crystal  space group  case  theory  remark  result
wurtzite AlN  P6_3mc  Hg-for-Al substitution, charge 0, spin 1/2, about C3v symmetry, nucleus: N with 3 Al at 1.89 Å and 1 Hg at 2.27 Å, with the most spin  PBEsol on HSE06 geometries  -  a_iso(¹⁴N) 11.1 MHz; dipolar hyperfine coupling T of ¹⁴N (A∥ = A_iso + 2T) 19.4 MHz; ¹⁴N quadrupole coupling constant e²qQ/h 4.31 MHz; ∫(ρ↑ − ρ↓) dV over the atom's Voronoi cell 0.396 electrons
wurtzite GaN  -  Os-for-Ga substitution, charge +2, spin 1/2, about Cs symmetry, nucleus: N with 1 Os at 1.88 Å and 3 Ga at 2.02 to 2.06 Å, 1.88 Å from the atom with the most spin, mean of 2 alike  HSE06  -  a_iso(¹⁴N) 0.05 MHz; dipolar hyperfine coupling T of ¹⁴N (A∥ = A_iso + 2T) 4.23 MHz; ¹⁴N quadrupole coupling constant e²qQ/h 0.85 MHz; asymmetry of the EFG tensor 0.76; ∫(ρ↑ − ρ↓) dV over the atom's Voronoi cell 0.070 electrons; local s-channel spin population (PAW-sphere projection) 0.001 electrons
β-Si3N4  -  complex of a Hf-for-Si substitution and a Si antisite on the N site, charge -2, spin 1/2, on the N site with 3 Si at a mean 1.74 Å, about C1 symmetry, nucleus: N with 3 Si at 1.70 to 1.81 Å, 4.16 Å from the atom with the most spin  r2SCAN on HSE06 geometries  in a test radical the isotropic part was over 25% off the all-electron value  a_iso(¹⁴N) 21.5 MHz; dipolar hyperfine coupling T of ¹⁴N (A∥ = A_iso + 2T) 2.22 MHz